CoNiB [Ima2] | PBEsol | ΔEf -0.3 eV/atom
bismuth vanadium tetraoxide [P4/nbm] | r2SCAN+rVV10 | ΔEf -2.1 eV/atom
FeRu2Co3Ni6 [Cm] | MACE-MPA-0 (machine-learned potential) | ΔEf 0.1 eV/atom
Pb4SnSeTeS3 [Imm2] | PBE | ΔEf -0.5 eV/atom
Ga10AlInP10As2 [P1] | PBEsol | ΔEf -0.2 eV/atom
GaAlNP [R3m] | PBEsol | ΔEf -0.3 eV/atom
ZrSeTe [P3m1], sheet, 1 layer | optB86b-vdW (remark: doubtful: it includes the strain energy of another functional's geometry) | ΔEf -1.0 eV/atom
Sc3B5N8 [Cm] | PET-OMat-S (machine-learned potential) | ΔEf -1.1 eV/atom
TiNbO4 [Cmmm] | PBEsol | ΔEf -2.9 eV/atom
Sc2GaN3 [Cmc2_1] | SevenNet-l3i5 (machine-learned potential) (remark: doubtful) | ΔEf -1.3 eV/atom
SnSiO4 [Pmn2_1] | PBEsol+D3(BJ) (remark: doubtful: it includes the strain energy of another functional's geometry) | ΔEf -2.2 eV/atom
NbVN2 [P-6] | PBE (remark: doubtful: it includes the strain energy of another functional's geometry) | ΔEf -1.1 eV/atom
RhNiAl2 [P4/mmm] | PET-OMat-S (machine-learned potential) | ΔEf -0.8 eV/atom
CrMnAlSb [P2_1] | PET-OMat-S (machine-learned potential) | ΔEf 0.1 eV/atom
Si2SeS3 [C2] | PBEsol | ΔEf -0.6 eV/atom
CuPt-type InGaAs2 | PBEsol+D3 (remark: doubtful: it includes the strain energy of another functional's geometry) | ΔEf -0.2 eV/atom
SrPbMgMoO6 [I-4] | PBEsol | ΔEf -2.3 eV/atom
TiGe3O8 [Immm] | PBEsol | ΔEf -2.0 eV/atom
Ta4WC5 [Immm] | PET-MAD-S 1.6 (machine-learned potential) | ΔEf -0.5 eV/atom
Hf5CN4 [Immm] | PBEsol | ΔEf -1.8 eV/atom
Sr4TeSe3 [Pm-3m] | PET-OMAD-S (machine-learned potential) | ΔEf -2.0 eV/atom
ScAg2Al [Fm-3m] | PBE (remark: doubtful: it includes the strain energy of another functional's geometry) | ΔEf -0.3 eV/atom
HfZrC2 [P4/mmm] | PBEsol (remark: doubtful: it includes the strain energy of another functional's geometry) | ΔEf -1.0 eV/atom
Mg2SnSiO6 [R3] | PBE | ΔEf -2.4 eV/atom
CdHgZnSe3 [P3m1] | PW91 (remark: doubtful: it includes the strain energy of another functional's geometry) | ΔEf -0.5 eV/atom
In2CTe [R3m] | PBEsol | ΔEf 0.5 eV/atom
Cd3Br5Cl [Cm] | PBE+D3(BJ) | ΔEf -1.1 eV/atom
In3Se2S [Cm] | r2SCAN+D3(BJ) | ΔEf -0.7 eV/atom
YSc2N3 [Pmmm] | LDA (remark: doubtful: it includes the strain energy of another functional's geometry) | ΔEf -2.2 eV/atom
Ag3Cd [P6_3/mmc] | MACE-MPA-0 (machine-learned potential) | ΔEf -0.1 eV/atom
Cs2NO8I [I-4m2] | MACE-MPA-0 (machine-learned potential) | ΔEf -0.7 eV/atom
PdCuSn2 [R3] | r²SCAN | ΔEf -0.2 eV/atom